| Crystal | Space group | Case | Theory | Remark | Result |
|---|---|---|---|---|---|
| monoclinic VSn₃S₂Se₆ | P2/m, no. 10 | - | r²SCAN+rVV10 | - | N(E) within ~0.4 eV of E_F 0.271 states/eV per atom; spin polarization near the Fermi level 65.08 %; largest atomic spin magnetic moment 1.427 μB |
| tetragonal Ba₂HfGeO₆ | P4/mmm, no. 123 | - | LDA | doubtful | hole effective mass (harmonic mean over directions) 1.093 m0 |
| orthorhombic Lu₂O₂Cl₅ | Cmmm, no. 65 | - | TASK | - | N(E) within ~0.2 eV of E_F 1.506 states/eV per atom |
| trigonal Cs₃RbK₂As₂ | P3m1, no. 156 | - | r2SCAN | - | hole effective mass (harmonic mean over directions) 1.589 m0 |
| triclinic C₁₂H₁₆Cl₂CuN₄O₈ | P1̄, no. 2 | - | SCAN+rVV10 | - | largest atomic spin magnetic moment 0.630 μB |
| tetragonal BaY₂S₂ | I4/mmm, no. 139 | - | r2SCAN | - | N(E) within ~0.2 eV of E_F 0.808 states/eV per atom |
| hexagonal KLaO₂ | P6₃/mmc, no. 194 | under 10 GPa | PET-OMat-S (machine-learned potential) | - | elastic stiffness constant C44 33.44 GPa; isotropic Poisson ratio (VRH) 0.312; longitudinal acoustic velocity (polycrystalline average) 5.571 km s⁻¹; S-wave velocity of the polycrystalline material 2.913 km s⁻¹; θ_D from elastic constants 378.6 K |
| tetragonal Pt₅CuP | P4/mmm, no. 123 | uniaxial [100] strain of -2.4% | r2SCAN | - | N(E) within ~0.2 eV of E_F 0.708 states/eV per atom; E_strained − E_unstrained 3.567 meV per atom; tension-positive uniaxial stress -3.223 GPa |